Computed values

HfGe2SiO8 [C2/m], neutral antisite Hf on the Ge sublattice (HfGe), 24-atom supercell, elemental reference states | DFT-r2SCAN | E_form -4.93 eV
Fe6NiGaN2 [Fm-3m], neutral Ni-on-Ga antisite, 40-atom cell, from the pure elements | DFT-HSE06 (remark: doubtful: it includes the strain energy of another functional's geometry) | E_form -0.79 eV
LiH3N3C3O3Cl [R3m], neutral H vacancy defect (VH), 28-atom supercell, elemental reference states | vdW-DF2 (remark: doubtful: it includes the strain energy of another functional's geometry) | E_form 2.57 eV
Sc2Pd2Pb [P4/mbm], neutral N interstitial, 30-atom cell, from the pure elements | PET-MAD-S 1.6 (machine-learned potential) | E_form -0.83 eV
Ba2GaAsP [Pmmn], neutral As interstitial, 30-atom cell, from the pure elements | DFT-HSE06 (remark: doubtful: it includes the strain energy of another functional's geometry) | E_form 0.36 eV
Mg3Ni2Ga [Fd-3m], neutral antisite Mg on the Ni sublattice (MgNi), 24-atom supercell, elemental reference states | DFT-PBEsol | E_form 1.23 eV
YbBi2O4Cl [P4/mmm], neutral Cl interstitial, 32-atom cell, from the pure elements | SevenNet-0 (machine-learned potential) | E_form 1.39 eV
Hf3Ta2NbN6 [P3m1], neutral Nb vacancy defect (VNb), 48-atom supercell, elemental reference states | PET-MAD-S 1.6 (machine-learned potential) | E_form 3.17 eV
RhPdZnGa [P4mm], neutral antisite Rh on the Ga sublattice (RhGa), 32-atom supercell, elemental reference states | DFT-HSE06 (remark: doubtful: it includes the strain energy of another functional's geometry) | E_form 1.75 eV
Y3Cu9Al2 [C2/m], neutral antisite Al on the Cu sublattice (AlCu) (10-fold site), 28-atom supercell, elemental reference states | DFT-PBEsol | E_form -0.44 eV
In3GaAl2P6 [Pm], neutral Al vacancy defect (VAl) (site 2 of 2), 24-atom supercell, elemental reference states | PET-OMat-S (machine-learned potential) | E_form 4.70 eV
Fe2P2O7 [P21/c], neutral O vacancy defect (VO) (site 1 of 4), 44-atom supercell, elemental reference states | r2SCAN+rVV10 | E_form 4.16 eV
TiNbSn4 [I4/mcm], neutral antisite Nb on the Sn sublattice (NbSn), 24-atom supercell, elemental reference states | DFT-PBEsol | E_form 1.42 eV
V2Pd [Fd-3m], neutral N interstitial (N_i), Pd-rich environment, 24 atoms per supercell | DFT-PBEsol | E_form 0.17 eV
Sr3ScIn12 [P4/mmm], neutral interstitial Sr (Sr_i), 32-atom supercell, elemental reference states | r2SCAN+SOC (remark: doubtful: it includes the strain energy of another functional's geometry) | E_form 0.37 eV
Hf4TiS4Se6 [P3m1], neutral Hf vacancy defect (VHf) (site 4 of 4), 45-atom supercell, elemental reference states | DFT (LDA) (remark: doubtful: it includes the strain energy of another functional's geometry) | E_form 7.22 eV
Mn5Co3 [Cmmm], neutral antisite Co on the Mn sublattice (CoMn) (site 3 of 3), Mn-rich environment, 32 atoms per supercell | DFT-PBEsol (remark: doubtful: the cells may be in different spin or electronic states, so their differences needn't come from the stated change) | E_form -1.08 eV
BaAu3Ga2 [P6/mmm], neutral Ga vacancy, 36-atom cell, from the pure elements | PET-MAD-S 1.6 (machine-learned potential) | E_form 0.88 eV
GaAl2N2P [P3m1], neutral interstitial P (P_i), 24-atom supercell, elemental reference states | optB86b-vdW (remark: doubtful: it includes the strain energy of another functional's geometry) | E_form 3.82 eV
TaNi6Zn [P-6m2], neutral antisite Zn on the Ni sublattice (ZnNi) (site 1 of 2), 24-atom supercell, elemental reference states | vdW-DF-cx (remark: doubtful: it includes the strain energy of another functional's geometry) | E_form 0.25 eV
U2AsN2 [P-3m1], neutral As vacancy defect (VAs), 30-atom supercell, elemental reference states | DFT-r2SCAN | E_form 2.71 eV
ZrSn3SSe7 [P1], neutral antisite S on the Se sublattice (SSe) (site 1 of 7), 24-atom supercell, elemental reference states | r2SCAN+rVV10+SOC (remark: doubtful: it includes the strain energy of another functional's geometry) | E_form -0.38 eV
SrLa2P2N6 [P-1], neutral N vacancy defect (VN) (site 3 of 3), 33-atom supercell, elemental reference states | DFT-PBEsol | E_form 2.70 eV
TiCrIr6 [P4/mmm], neutral Cr vacancy defect (VCr), 32-atom supercell, elemental reference states | r2SCAN+rVV10 (remark: doubtful: it includes the strain energy of another functional's geometry) | E_form 3.27 eV
Sr2Cu2ZrSe5 [C2/m], neutral interstitial Se (Se_i), 30-atom supercell, elemental reference states | DFT-r2SCAN | E_form 1.63 eV
ZnIn2SSe3 [P1], neutral S vacancy defect (VS), 35-atom supercell, elemental reference states | DFT-HSE06 | E_form 2.19 eV
NaSr3Be3B3O9F4 [R3m], neutral B vacancy, 46-atom cell, from the pure elements | DFT-r2SCAN (remark: doubtful: the run may have ended in a false, metastable or unconverged electronic or spin state) | E_form 11.08 eV
ordered AlAs0.375Sb0.625 [Pm], neutral antisite As on the Sb sublattice (AsSb) (site 1 of 4), 64-atom supercell, elemental reference states | WC (remark: doubtful: it includes the strain energy of another functional's geometry) | E_form -0.66 eV
HfTiInN [P-3m1], neutral antisite Ti on the In sublattice (TiIn), 32-atom supercell, elemental reference states | r2SCAN+SOC (remark: doubtful: it includes the strain energy of another functional's geometry) | E_form 0.78 eV
Ir3RhIn4 [I4/mmm], neutral antisite Rh on the In sublattice (RhIn), 32-atom supercell, elemental reference states | DFT-PBEsol | E_form 1.24 eV
Cu4TeSe5 [Pmmn], neutral Se vacancy (next to 4 Cu), 40-atom cell, from the pure elements | PET-OMAD-S (machine-learned potential) | E_form 0.95 eV
LaCuAuGe2 [I-4m2], neutral interstitial La (La_i), 25-atom supercell, elemental reference states | r2SCAN+SOC (remark: doubtful: it includes the strain energy of another functional's geometry) | E_form 3.55 eV